Calculated properties

Formula  Symmetry  Theory  Electrical resistivity of a square nanowire 8 nm wide at 300 K (r2SCAN) [μΩ-cm]
ThS  P63/mmc, #194  DFT-r2SCAN  25.3